DFT results

According to r2SCAN on HSE06 geometries, the B-vacancy pair (B_Al–V_Al) in aluminum nitride (AlN) (charge 0, spin 3/2, about C1 symmetry, nucleus: N with 1 B at 1.59 Å and 2 Al at 1.93 to 1.94 Å, with the most spin) has an e²Qq/h (¹⁴N) of 4.28 MHz and a spin density integrated over the atom's Voronoi cell of 0.768 electrons.